DFT results

Within DFT-PBEsol, In₂HfBr₂I₄ (C2/m, #12) (under biaxial strain of +3% in the (100) plane) (remark: doubtful) is found to have a hole mass (harmonic mean over directions) of 0.743 m_e.
Within TASK, NaCl-type tin telluride (ε_[001] = -2.4%, uniaxial) is found to have a calculated smallest direct gap of 0.290 eV. Experiment gives unstrained SnTe (Fm-3m) a band gap of 0.3 eV (0 K).
WMo₂S₂Se₂Te₂ (P3m1, #156) (under biaxial strain of -2% in the (0001) plane) was studied in PBE0, where its calculated band gap equals 0.69 eV.
Cs₂PtTe₂ (Immm, #71) was studied in DFT-PBEsol, where its electron effective mass equals 0.58 m_e.
Within PBEsol+DMFT, TaWCo6 (Pmm2) (-2% biaxial strain in the (001) plane) is found to have a largest lasting moment of a d shell in the paramagnet of 0.321 μB, a largest instantaneous moment of a d shell of 1.450 μB and a mass enhancement of the quasiparticles of 1.508.
Within DFT (r2SCAN), CdTiTeO₆ (P3̄1c, #163) is found to have a hole mass (harmonic mean over directions) of 1.686 m_e and an energy relative to the P312 order of -0.640 meV/atom.
Sm₂FeGe₄ (Amm2, #38) was studied in DFT-PBEsol, where its magnetic moment equals 1.78 μB/atom.
Within DFT (r2SCAN), silver antimony selenide (R3̄m, #166) is found to have a bulk modulus of 65 GPa.
GdCoGe₃ (Cmmm, #65) was studied in DFT (r2SCAN), where its lowest optical phonon at the zone centre (negative if imaginary) equals 54.29 cm⁻¹.
Within MACE-MPA-0 (machine-learned potential), Hf₇Si (I4/mmm, #139) (remark: without LO-TO splitting) is found to have a highest zone-center phonon of 159 cm-1.
Within PET-OMat-S (machine-learned potential), ordered Al₀.₅Ga₀.₅P₀.₇₅As₀.₂₅ (P3m1, #156) is found to have a formation energy of -0.48 eV/atom.
Within DFT-PBEsol, InGaBi2 (P3m1) (remark: without LO-TO splitting) is found to have a highest zone-center phonon of 174 cm-1.
Within hybrid DFT (HSE06), EuCo4As3 (P4/mmm) is found to have a magnetic moment of 0.86 μB/atom.
TiW2O8 (P-3m1) (on the lattice of ZrW2O8) was studied in HSE06+D3, where its calculated band gap equals 3.82 eV.
ordered In₀.₆₂₅Ga₀.₁₂₅Al₀.₂₅Sb (Cm, #8) was studied in PET-OMat-S (machine-learned potential) (remark: doubtful: it relaxed to a cell whose proportions differ from the given one's by over 8%), where its lowest optical phonon at the zone centre (negative if imaginary) equals 30.08 cm⁻¹.
BaCuSF (P4/nmm) was studied in DFT-PBEsol, where its static dielectric constant equals 13.8.